Calculated properties

With DFT (PBE), we obtain for cubic MoSi (#198) (biaxially strained by +2.4% in the (110) plane) a density of states N(E) averaged over approximately E$_{F}$ ± 0.2 eV of 0.723 states/eV per atom, an E$_{strain}$ of 20.50 meV per atom and a direction-averaged in-plane stress σ$_{ip}$ (positive for tension) of 9.079 GPa.